First-principles data

abstraction reaction Sn(CH3)4 + OH → Sn(CH2)(CH3)3 + H2O in the gas phase by ωB97M-V//ωB97X-D3(BJ) (remark: this method missed its lab check on activation energies) => enthalpic barrier at 298 K from infinitely separated reactants along the doublet reaction path 0.2 kJ/mol
polar orthorhombic (Pca21) Hf0.5Zr0.5O2 with Al on 6.25% of the cation sites and F on 3.12% of the anion sites, at zero stress, single quasirandom Hf15Zr15Al2O62F2 supercell without domain walls, tensor axes: 1 long axis, 3 along P (P = 0 in fluorite) by PBEsol (remark: not checked against measurements) => piezoelectric tensor element e33 -1.43 C/m², piezoelectric tensor element e31 -2.02 C/m², piezoelectric tensor element e32 -1.67 C/m², piezoelectric tensor element e15 -0.38 C/m², piezoelectric tensor element e24 0.64 C/m²
Ga on Hf's site near the interface of amorphous HfO2 on amorphous In3GaZn2O8, 0.1 Å into the amorphous In3GaZn2O8 from interface 1, at a site bonded to 6 O by HISS (remark: one site in one model; a metastable level in HSE06; involves a charge at which the stack's own anions bond to each other; the same calculation in HSE06 missed its lab check) => (+1/0) charge transition level above the VBM of amorphous In3GaZn2O8 2.19 eV
m-hafnium(IV) oxide, pair made of a substitutional yttrium impurity at the hafnium site and a substitutional sulfur impurity at the oxygen site, charge 0, spin 1/2, on the O site with 3 Hf at a mean 2.08 Å, about C1 symmetry, nucleus: O with 3 Hf at 2.08 to 2.15 Å, 2.56 Å from the atom with the most spin by r²SCAN on HSE06 geometries (remark: this charge is never the stable one; in a test radical the isotropic part was over 25% off the all-electron value) => ¹⁷O A_iso -9.41 MHz, anisotropic ¹⁷O hyperfine coupling constant b (A∥ = a + 2b) -6.32 MHz
wurtzite aluminium nitride, pair made of a nitrogen self-interstitial and a substitutional scandium impurity at the aluminum site, charge +1, spin 1, about Cs symmetry, nucleus: Sc with 6 N at 2.02 to 2.55 Å, part of the defect, 2.14 Å from the atom with the most spin by r²SCAN on HSE06 geometries (remark: not checked against measurements) => scandium-45 quadrupole coupling constant (QCC) -39.4 MHz
decomposition of Si3H8* to SiH3SiH2SiH2* + H* over silicon-terminated Mo3Si(110) with preadsorbed fluorine (14.8 atoms/nm²), slab area 1.35 × 10⁻¹⁴ cm² per cell by rev-vdW-DF2 (remark: the layer has a lower arrangement that the search missed; the surface itself rearranges; counts from the reactant's rearranged layer; the top may be too high, as its layer is in a higher form than the reactant's; may include a further rebuilding of the surface) => Si–H distance in the transition state, breaking bond 1.93 Å, absolute value of the transition-state imaginary frequency, frozen slab 25 1/cm, q_ads(TS), net Bader charge -0.04 e, ΔE_ZPE‡ for the forward reaction -0.03 eV
reaction Ir(C2H4)2Cp(g) + 9/8 NH3(g) → Ir(s) + 7/8 CpH(g) + 7/4 C2H4(g) + 9/8 HCN(g) + 3/2 H2(g) by RPBE//rev-vdW-DF2 (remark: this method missed its lab check, putting depositions too far uphill) => ΔE_elec of reaction 1.85 eV, Gibbs free energy change at 200 °C for gaseous reactants and products each at 1 bar -0.84 eV, Gibbs free energy change at 300 °C for gaseous reactants and products each at 1 bar -1.30 eV, Gibbs free energy change at 400 °C for gaseous reactants and products each at 1 bar -1.76 eV
Ti interstitial in a-Al2O3, energetically preferred site of each cell, arithmetic mean over cells by r²SCAN (remark: not checked against measurements; a learned potential made the glass; charge or spin leaves the guest in some cells) => (2+/+) defect level above the top of the valence band 3.42 eV, (+/0) defect level above the top of the valence band 3.92 eV
4H-carborundum, pair made of a substitutional magnesium impurity at the silicon site and a substitutional boron impurity at the carbon site, 4H polytype, charge -2, spin 1/2, on the quasi-cubic site of C and the quasi-cubic site of Si, about C3v symmetry, nucleus: B with 3 Si at 1.89 to 1.90 Å and 1 Mg at 2.21 Å, part of the defect and with the most spin by HSE06 => boron-11 quadrupole coupling constant (QCC) 2.39 MHz, η 0.00, spin-up minus spin-down electron count in the atom's Voronoi cell 0.531 electrons, PAW-sphere s spin population of the atom 0.019 electrons, p-orbital spin population in the atom's PAW sphere 0.272 electrons
P_Si–H complex near the interface of HfO2/SiO2 on Si0.75Ge0.25(001) strained to Si, d = 2.1 Å into Si0.75Ge0.25, measured from interface 1 (SiO2 on the upper (001) face of Si0.75Ge0.25) by TASK (remark: one site in one model; shallow levels aren't counted; includes a wider rearrangement of the stack) => sole stable charge state within the Si0.75Ge0.25 band gap 0.00 e
indium gallium zinc oxide (P2/m), pair made of a substitutional tungsten impurity at the indium site and a substitutional nitrogen impurity at the oxygen site, Ga and Zn ordered in rows, charge +1, spin 1/2, on the In site with 6 O at a mean 2.19 Å and the O site with 1 Ga and 3 In at a mean 2.15 Å, about Cs symmetry, nucleus: Ga with 4 O at 1.88 to 2.08 Å and 1 N at 2.04 Å, 3.48 Å from the atom with the most spin by DD-PBE0 on HSE06 geometries (remark: sensitive to the k-mesh; rough, as it's sensitive to the k-mesh; the isotropic part lacks core polarization) => ⁶⁹Ga isotropic hyperfine coupling 2.71 MHz, Ga-69 dipolar hyperfine constant A_dip (A∥ = A_iso + 2A_dip) -0.60 MHz
gaseous FeI2(CO)4, name: tetracarbonyldiiodoiron by binary-encounter-Bethe (BEB) theory on Hartree-Fock orbitals with an ωB97M-V threshold (remark: not checked against measurements) => electron collisional ionisation rate coefficient in a Maxwellian plasma with kT_e = 2 eV 1e-15 m³/s, electron collisional ionisation rate coefficient in a Maxwellian plasma with kT_e = 3 eV 7e-15 m³/s